Computed values

Crystal	Symmetry	System	Theory	net magnetic moment μ [μ_B/atom]
MnB3	C2/m	-	WC	0.23
YFe$_4$Sn$_6$	I$\bar{4}$2m	-	DFT-HSE06	0.88
inverse Heusler Fe$_2$CoAl	-	(1 1 0) surface, 4.0 Å slab	DFT-r2SCAN	1.73
K$_2$VBr$_6$	C2/m	(0 0 1) surface, 5.9 Å slab	DFT-PBEsol	0.11
Sc$_3$NiIn$_2$	P4/mmm	-	DFT-r2SCAN	0.10
Cd$_4$FeOTe$_2$Se$_2$	C2	-	TPSS	0.40
BaGdO$_2$	C2/m	-	DFT-HSE06	1.76
Fe$_3$Pt$_4$Ni$_2$	C2/m	-	AM05	1.28
Ni$_5$Sn	Cmmm	(1 0 0) surface, 7.3 Å slab	DFT-PBEsol	0.15
Fe$_5$Pt$_3$Pd$_2$	P4/mmm	(1 0 1) surface, 10.6 Å slab	DFT-PBEsol	1.67
Ti6Ga2C	Fm-3m	(111) surface, 4.7 Å film	PBEsol+SOC	0.68
MnPd$_{10}$	C2/m	-	r²SCAN+rVV10	0.69